L1₂-ordered Pd3Ag, -1.5% biaxial strain in the (001) plane
functional: PBEsol
density of states within about 0.2 eV of the Fermi level: 1.021 states/eV per atom
energy relative to the unstrained cell: 3.836 meV/atom
mean in-plane stress, positive in tension: -2.814 GPa